Computed values

Formula; Case; Functional; Remark; Surface excess stress parallel to the cell edge of length 7.67 Å (positive values indicate tension) [N/m]; Surface stress τ transverse to the 7.67 Å unit-cell edge (τ > 0 tensile) [N/m]; Unsigned shear surface stress along the cell's 7.67 Å side [N/m]
a free-standing (111) film of 5 cation layers cut from cubic (fluorite, Fm-3m) CeO2; with 1 × (3 O replaced by 2 N) on each face per 51 Å² cell; r2SCAN+rVV10; not checked against measurements; 0.57; 0.57; 0.01